DFT results

Q: What does r2SCAN give for the (110) surface plane of Sr2PtAs2 in Immm?
A: The ionization potential is 2.88 eV.

Task: estimate the r2SCAN+rVV10 result for the (010) surface plane of GaTeBr in Pnnm.
Answer: ionization potential 6.60 eV

Task: estimate the r2SCAN result for the (110) surface plane of GaO in Imm2.
Answer: ionization potential 5.82 eV

Task: estimate the r2SCAN+rVV10 result for the (001) surface plane of PbSn2Po2Te in I4/mmm.
Answer: ionization potential 4.24 eV

Task: estimate the r2SCAN result for the (001) surface plane of CuGa2AsSe2 in I-4m2.
Answer: ionization potential 4.87 eV

Task: estimate the r2SCAN result for the (101) surface plane of La2BeO4 in P21/c.
Answer: ionization potential 5.17 eV

Q: What does r2SCAN give for the (110) surface plane of Sc2TeO6 in P42/mnm?
A: The ionization potential is 7.61 eV.

Task: estimate the r2SCAN result for the (110) surface plane of AgBS2 in I-42d.
Answer: ionization potential 5.88 eV

Q: What does PBEsol give for the (201) surface of Ba2Re2O9 in P4/nmm?
A: The ionization potential is 6.33 eV.

Task: estimate the r2SCAN result for the (100) surface plane of AcN in Fm-3m.
Answer: ionization potential 2.63 eV

Q: What does r2SCAN+rVV10 give for the (100) surface plane of TlHg2Cl5 in P21/m?
A: The ionization potential is 6.80 eV.

Task: estimate the r2SCAN result for the (001) surface of TlPb2InSe4 in C2/m.
Answer: ionization potential 4.34 eV

Task: estimate the r2SCAN result for the (11-1) surface plane of SmAcBe2O5 in P21/c (remark: 4f levels left out).
Answer: ionization potential 5.18 eV

Q: What does r2SCAN+rVV10 give for the (100) surface plane of Ga3N2O2F11 in C2/c?
A: The ionization potential is 7.94 eV.

Task: estimate the r2SCAN+rVV10 result for the (110) surface of Sr4Ga8Ge15 in I-42m.
Answer: ionization potential 4.30 eV

Q: What does r2SCAN+rVV10 give for the (100) surface plane of perovskite BaHfS3?
A: The ionization potential is 6.15 eV.